Computed values

| Formula | Space group | Case | Theory | Theoretical band gap [eV] |
|---|---|---|---|---|
| ZrWCoSi2 | I-4m2 | (100) surface, 7.5 Å film | HISS | 0.00 |
| BaTiF6 | - | film with its surfaces parallel to the (11-20) planes, thickness of about 7 Å, with substitution of the outermost F by H | N12-SX | 4.34 |
| Ta5W4Pt | P4/mmm | (110) surface plane, 9.1 Å thick film | GGA-PBEsol | 0.00 |
| RhAuCuZn | F-43m | (110) surface plane, 10.6 Å thick film | HSE12s | 0.00 |
| CdCN2 | I-42d | - | HSE | 3.85 |
| Sc2Al3Si2 | C2/m | - | BEEF-vdW | 0.00 |
| Y4O2IBr3 | Cm | - | HSE06+D3(BJ) | 0.44 |
| Al2Te2ClI | P1 | - | evGW0@r²SCAN | 3.69 |
| LaAg3Al | I4mm | (100) surface plane, 6.4 Å thick film | HSEsol | 0.00 |
| La6Co2Pd | P-31m | (11-20) surface, 3.5 Å film | GGA-PBEsol | 0.00 |
| RbLiSnBrCl5 | P1 | - | HSE | 4.02 |
| LaCrF6 | Fm-3m | (001) surface plane, 4.2 Å thick film | HSE | 4.33 |